With DFT (r2SCAN), we obtain for orthorhombic VRu₂Ir [Amm2] a states at the Fermi level of 0.96 per eV per atom.